DFT results

Crystal, Symmetry, Method, Worst-axis resistivity scaling figure of merit ρ_0 × λ [×10⁻¹⁶ Ω m²]
orthorhombic Ba2Ag5Zn5, Pmmm, DFT-r2SCAN, 22.0